Simulation summary

* A15 Nb3Sn (Pm-3n): HISS density of states within about 0.4 eV of the Fermi energy 0.918 states/eV per atom
* BaScB2O6 (R-3), Si substituting for B, 1 in 8: r²SCAN+D3(BJ)-ATM density of states within about 0.4 eV of the Fermi energy 0.396 states/eV per atom
* MoPd9Ag2 (P4/mmm): PBEsol density of states within about 0.4 eV of the Fermi energy 1.000 states/eV per atom
* WCoPt2 (I4/mmm), Hf substituting for W, 1 in 9: r²SCAN+rVV10 density of states within about 0.4 eV of the Fermi energy 0.861 states/eV per atom, DOS spin polarization near E_F -37.70 %, net spin magnetic moment per cell 13.61 μB, largest local spin magnetic moment μ_spin 1.733 μB
* LaYAuSi3 (Fmmm): HSE06 density of states within about 0.4 eV of the Fermi energy 0.273 states/eV per atom
* BaZnGa (P63/mmc), cesium incorporated on the barium sublattice (CsBa), 1 in 8: vdW-DF2 density of states within about 0.4 eV of the Fermi energy 0.838 states/eV per atom
* La2Pt8P (Cm), neutral platinum vacancy (VPt) (site 5 of 5), 33-atom cell: r2SCAN density of states within about 0.4 eV of the Fermi energy 0.441 states/eV per atom
* MgAu6Zn5 (C2/m): HSE06 density of states within about 0.4 eV of the Fermi energy 0.206 states/eV per atom
* Ti4Zr2C5 (R-3m), neutral Ti interstitial, 33-atom cell: LDA density of states within about 0.4 eV of the Fermi energy 0.533 states/eV per atom
* BaAgZn2 (R3m), neutral zinc vacancy (VZn) (site 1 of 2), 32-atom cell: GAM density of states within about 0.4 eV of the Fermi energy 0.615 states/eV per atom
* Hf3Zr3AlBi2 (P-62m, No. 189), neutral aluminum-on-bismuth antisite, supercell size: 27 atoms: HSE06 density of states within about 0.4 eV of the Fermi energy 0.413 states/eV per atom
* Cr8Rh (I4/mmm), neutral N interstitial, 27-atom cell: r2SCAN density of states within about 0.4 eV of the Fermi energy 0.955 states/eV per atom
* BaRhPdBi2 (P-1), antimony incorporated on the bismuth sublattice (SbBi) (5-fold site), 1 in 12: PBEsol density of states within about 0.4 eV of the Fermi energy 0.588 states/eV per atom
* NpSi3 (P4/mmm): PBEsol density of states within about 0.4 eV of the Fermi energy 1.141 states/eV per atom, largest local spin magnetic moment μ_spin 2.162 μB
* hexagonal Sb2Te (P-3m1), rhodium incorporated on the antimony sublattice (RhSb) (site 1 of 3), 1 in 24: r²SCAN+D3(BJ) density of states within about 0.4 eV of the Fermi energy 0.287 states/eV per atom
* NiAg4Al5 (Pm): r2SCAN density of states within about 0.4 eV of the Fermi energy 0.263 states/eV per atom
* B8 AlAs, sodium incorporated on the aluminum sublattice (NaAl), 6.25% Na: HSE06 density of states within about 0.4 eV of the Fermi energy 0.280 states/eV per atom
* TiMo3S6Se2 (Pmm2), neutral selenium vacancy (VSe), 48-atom cell: rev-vdW-DF2 density of states within about 0.4 eV of the Fermi energy 0.395 states/eV per atom
* Si4C (Imm2), Ga substituting for Si (site 2 of 5), 1 in 40: LDA density of states within about 0.4 eV of the Fermi energy 0.096 states/eV per atom
* Si2C (I-4m2), neutral Si vacancy (next to 4 C), 54-atom cell: GFN1-xTB (tight binding) density of states within about 0.4 eV of the Fermi energy 0.184 states/eV per atom
* La2AuAl7 (C222), zinc incorporated on the aluminum sublattice (ZnAl) (site 5 of 5), 1 in 21: PBEsol density of states within about 0.4 eV of the Fermi energy 0.323 states/eV per atom
* B2 IrAl (Pm-3m), Pd substituting for Ir, 1 in 16: optB88-vdW density of states within about 0.4 eV of the Fermi energy 0.361 states/eV per atom
* ordered Ta1.75Nb1.25Cr (P-43m): r²SCAN-L density of states within about 0.4 eV of the Fermi energy 1.269 states/eV per atom
* TaGeTe4, bismuth incorporated on the germanium sublattice (BiGe) in a sheet, 1 in 6: LDA (remark: doubtful: the cells may differ in a second way, such as a distortion that only some of them made, so their differences needn't come from the stated change) density of states within about 0.4 eV of the Fermi energy 0.343 states/eV per atom
* TiMnTe4 (P-3m1): rVV10 density of states within about 0.4 eV of the Fermi energy 0.659 states/eV per atom, DOS spin polarization near E_F -10.56 %, largest local spin magnetic moment μ_spin 2.997 μB
* ScIrCoB2 (I-4m2), neutral boron vacancy (VB), 25-atom cell: r2SCAN density of states within about 0.4 eV of the Fermi energy 0.532 states/eV per atom
* Ba5Bi3O (Fmmm), neutral Ba vacancy (12-fold site), 36-atom cell: r²SCAN+D3(BJ) density of states within about 0.4 eV of the Fermi energy 0.191 states/eV per atom
* Pt3Al (P4/mbm), Zr substituting for Al, 1 in 8: PBEsol density of states within about 0.4 eV of the Fermi energy 0.546 states/eV per atom
* YbCdGe (P31m), mercury incorporated on the cadmium sublattice (HgCd), 1 in 9: PBEsol (remark: doubtful: two programs disagree under PBEsol) density of states within about 0.4 eV of the Fermi energy 3.259 states/eV per atom
* CuInHfO4 (Pmc21), lanthanum incorporated on the hafnium sublattice (LaHf), 1 in 4: SG4 density of states within about 0.4 eV of the Fermi energy 0.183 states/eV per atom
* ordered Ti2CS0.5Se0.5 (P-6m2), chlorine incorporated on the sulfur sublattice (ClS), 1 in 4: PBEsol density of states within about 0.4 eV of the Fermi energy 0.343 states/eV per atom
* C15 NbCr2 (Fd-3m), iridium incorporated on the chromium sublattice (IrCr), 1 in 16: LDA density of states within about 0.4 eV of the Fermi energy 1.236 states/eV per atom